crystal & symmetry & experimental value & method & elastic tensor component C44 [GPa] \\
\hline
Mg2SnSiN4 & I-4 & - & PET-OMAD-S+D3(BJ) (machine-learned potential) & 113.0 \\
Ag & Fm-3m & C44 46 GPa (cubic, single crystal, 298 K) & PBE & 43.56 \\
trigonal Sc3GaAl2N6 & P3m1 & - & PET-OMat-S (machine-learned potential) & 63.37 \\
rhombohedral RuCoSi4 & R-3m & - & PET-OMat-S (machine-learned potential) & 67.82 \\